Calculated properties

We ran optB88-vdW//r2SCAN+rVV10 on MoO2Cl2 adsorbed on a full inhibitor layer of (diethylamino)trimethylsilane (bound by SiMe3(NEt2) → C4H10N* + SiC3H9*; 1.3 per nm²), less one molecule per cell, on clean Mo(110) (lateral cell area: 1.54 nm²) (remark: not checked against measurements) and found that its energy change on adsorption of the intact molecule (negative if bound) is -4.31 eV.